Simulation summary

* AgAlS0.208Se1.792 [I-42d], random alloy: r2SCAN meta-GGA mixing energy 2.0 meV/atom, interaction parameter 0.042 eV per shared site, density 4.85 g/cm³, volume above Vegard's law -0.1 %
* Cd1 Eu1 Sn1 [#186], (10-10) facet, terminated by CdSn over CdSn: r2SCAN meta-GGA work function 4.26 eV
* Al1 In1 N2 [#26], Mn at the In position: HSE06 hybrid DFT transition level above valence band (+2/+1) 0.15 eV, transition level below conduction band (+2/+1) 2.35 eV, transition level above valence band (+1/0) 0.73 eV, transition level below conduction band (+1/0) 1.78 eV, transition level above valence band (0/-1) 1.66 eV, transition level below conduction band (0/-1) 0.85 eV
* Pu2C3-type diyttrium tricarbide, C/Y site exchange, charge: 0: r2SCAN meta-GGA (remark: ends as another defect, in which an exchanged atom lies far from the site that it was given) energy to exchange two nearby atoms 8.91 eV